r2SCAN gives a Ga atom (bonded to 5 O; 3.13 Å from the defect) at an O vacancy (charge +2; the missing O was bonded to 1 In, 1 Ga and 1 Zn; nearest metals Ga at 2.0 Å, Zn at 2.3 Å, In at 2.8 Å, Ga at 3.1 Å and Zn at 3.1 Å) in non-crystalline In–Ga–Zn oxide with [In]:[Ga]:[Zn] = 1:4:1 (remark: not checked against measurements; a learned potential made the glass; includes a lasting rearrangement of the glass; without the cell's charged background, about 0.2 eV higher per unit of positive charge; with the core hole its sign may differ) an initial-state Ga 1s binding energy relative to the average for gallium in the defect-free film of -0.01 eV and a defect-induced initial-state shift in the Ga 1s binding energy of the same atom of 0.06 eV.